{"formula": "thermal ALD of TiN on N/Ti-terminated TiN(100) from Ti(CH3)2Cp2, then NH3, then H2", "case": "doses: 10 Pa for 2 s then 100 Pa for 10 s then 100 Pa for 10 s, with 5 s purges", "xc": "a mean-field microkinetic model on r²SCAN+rVV10//rev-vdW-DF2 (worse than guessing on published processes)", "remark": "this model missed its lab check; the model lacks some of a nitride's states, so a lack of growth may be false; the model has no sink for the precursor's carbon, so any that stays limits growth; no growth of TiN; that may be false, as this functional puts deposition too far uphill", "net GPC (N, 100 °C) [atoms/nm²]": 0.00, "net GPC (Ti, 100 °C) [atoms/nm²]": 0.00, "net GPC (N, 300 °C) [atoms/nm²]": 0.11, "net GPC (Ti, 300 °C) [atoms/nm²]": 0.11}
{"formula": "TaBr₅/(CH₃)₃CNH₂ thermal ALD of TaN on N-terminated ε-TaN(101̄1)", "case": "doses: 10 Pa for 2 s then 100 Pa for 10 s, with 5 s purges", "xc": "a mean-field microkinetic model on RPBE//rev-vdW-DF2 (worse than guessing on published processes)", "remark": "this model missed its lab check; the model lacks some of a nitride's states, so a lack of growth may be false; no growth of TaN; that may be false, as this functional puts deposition too far uphill", "net GPC (N, 400 °C) [atoms/nm²]": -0.047, "net GPC (Ta, 400 °C) [atoms/nm²]": -0.047}